DFT results

When LaMg₂Cu in Cmcm, #63 is calculated with DFT (r2SCAN), the ρλ product along the least favorable axis is 23.2 ×10⁻¹⁶ Ω m².
We ran r²SCAN+rVV10 on RbPaTe2 in R-3m and found that its DOS at the Fermi level (SOC included) is 0.48 per eV per atom.
When AgPdSbS₃ in P2₁2₁2₁, #19 is calculated with DFT (r2SCAN), the mean net atomic charge of Ag from Bader analysis is 0.45 e, the mean net atomic charge of Pd from Bader analysis is 0.35 e, the mean net atomic charge of Sb from Bader analysis is 1.21 e and the mean net atomic charge of S from Bader analysis is -0.67 e.
When Pt5Ag6 in C2/m is calculated with DFT (r2SCAN), the Fermi-level DOS projected onto Pt 5d orbitals (per eV per Pt atom) is 0.84 and the Fermi-level DOS projected onto Ag 4d orbitals (per eV per Ag atom) is 0.062.
We ran DFT (r2SCAN) on Sr2FeN2 in P-1 and found that its elastic stiffness constant C11 is 115 GPa, its elastic stiffness constant C12 is 48.8 GPa, its elastic stiffness constant C13 is 52.9 GPa, its elastic stiffness constant C22 is 129 GPa, its elastic stiffness constant C23 is 41.6 GPa and its elastic stiffness constant C33 is 135 GPa.
We ran r²SCAN+rVV10 shifted to the HSE06 gap on C₁₄H₁₄ClNO₅ in P2₁, #4 and found that its long-wavelength refractive index is 1.70, its ε_∞ is 2.90, its real refractive index (589 nm) is 1.74, its long-wavelength Δn is 0.228, its birefringence at a wavelength of 589 nm is 0.255 and its Abbe number V_d is 28.
We ran DFT (r2SCAN) on Sc3GeN in Cmcm and found that its mean net atomic charge of Sc from Bader analysis is 1.43 e, its mean net atomic charge of Ge from Bader analysis is -2.08 e and its mean net atomic charge of N from Bader analysis is -2.03 e.
When RaCaMgAs₂ in Cmc2₁, #36 is calculated with r²SCAN+rVV10, the electron effective mass along a is 0.18 mₑ, the conduction-band effective mass along c is 0.65 mₑ and the conduction-band effective mass along b is 0.91 mₑ.
When V₆C₃N in R3, #146 is calculated with DFT (r2SCAN), the shortest V–N distance is 1.97 angstrom and the shortest V–C distance is 1.98 angstrom.
When LuBi(BO₃)₂ in R3̄, #148 is calculated with DFT (r2SCAN), the atomic volume is 12.1 Å³ per atom.
When YFe3Si2 in P63/mmc is calculated with DFT (r2SCAN), the magnetic moment on the yttrium atom is -0.10 μ_B and the magnetic moment on the silicon atom is -0.05 μ_B.
When SrSnWO₆ in P3̄1c, #163 is calculated with DFT (r2SCAN), the m*_DOS (electrons) is 1.5 mₑ, the effective density of states at the conduction band edge at 300 K is 4.7e+19 cm^-3, the gap to the next-higher conduction band is 0.00 eV, the hole effective mass is 6.5 mₑ, the valence-band density-of-states effective mass is 11 mₑ and the VB effective density of states at 300 K is 9.2e+20 cm^-3.